Calculated properties

PdH (space group Fm-3m), type: zinc blende / the RPA on a second structure type (on r2SCAN's orbitals) / zinc-blende relative energy ΔE$_{ZB}$ (RPA) -13 meV atom⁻¹ / absolute RPA energy difference from the zinc-blende structure 13 meV atom⁻¹